wurtzite AlN in P63mc, Li on Al's site next to O on N's site, charge -1 by r2SCAN meta-GGA (remark: such values missed their lab check) -> N 1s BE(defective) − BE(pristine), initial state only, 2-atom mean for the lower-valued of 2 kinds of site at 2.5 Å from the defect centre -1.60 eV, initial-state N 1s core-level binding energy shift relative to the pristine crystal for an atom 2.5 Å from the defect center (higher value of 2 inequivalent site types at that distance) -1.47 eV, initial-state EB(defective) − EB(pristine) for N 1s, averaged over 2 atoms 3.6 Å from the defect center -0.21 eV, initial-state EB(defective) − EB(pristine) for N 1s, averaged over 2 atoms 3.9 Å from the defect center -0.26 eV
GaN, substitutional F on the N site neighboring substitutional Sc on the Ga site (FN–ScGa), charge state +2 by r2SCAN meta-GGA (remark: such values missed their lab check) -> N 1s BE(defective) − BE(pristine), initial state only, 2-atom mean for the lower-valued of 2 kinds of site at 2.6 Å from the defect centre 0.35 eV, initial-state N 1s core-level binding energy shift relative to the pristine crystal for an atom 2.6 Å from the defect center (higher value of 2 inequivalent site types at that distance) 0.43 eV, N 1s EB(defective) − EB(pristine) in the initial-state picture for an atom 3.0 Å from the defect centre 1.12 eV, initial-state EB(defective) − EB(pristine) for N 1s, averaged over 4 atoms 3.3 Å from the defect center 1.01 eV, initial-state EB(defective) − EB(pristine) for N 1s, averaged over 2 atoms 3.7 Å from the defect center 0.95 eV, initial-state EB(defective) − EB(pristine) for N 1s, averaged over 2 atoms 4.0 Å from the defect center 0.94 eV